transition-state theory on r²SCAN+rVV10 (no better than guessing on published processes) gives the initial uptake of MoCl5 after the inhibitor acetylacetone (enol) (100 Pa; a full layer wherever it stays) on clean Mo(110) versus β-Si3N4(0001) with surface densities of 6.0 nm⁻² OH and 6.0 nm⁻² NH (precursor at 10 Pa) (remark: this method missed its lab check on sticking probabilities; first steps on ideal surfaces, not a film's selectivity; the limits are for a further step that takes 1 s or no time; the slab has a lower form; this approach missed its lab check on selectivity; uptake on Mo(110) is rough; uptake on hydroxylated Si3N4 may be too high) a lower limit of log10 of the uptake rate on Mo(110) over that on hydroxylated Si3N4 (250 °C) of 0.0, a lower limit of log10 of the uptake rate on Mo(110) over that on hydroxylated Si3N4 (400 °C) of -1.7, a lower limit of log10 of the uptake rate on Mo(110) over that on hydroxylated Si3N4 (550 °C) of -3.9, a upper limit of log10 of the uptake rate on Mo(110) over that on hydroxylated Si3N4 (250 °C) of 4.8, a upper limit of log10 of the uptake rate on Mo(110) over that on hydroxylated Si3N4 (400 °C) of 4.8 and a upper limit of log10 of the uptake rate on Mo(110) over that on hydroxylated Si3N4 (550 °C) of 4.1.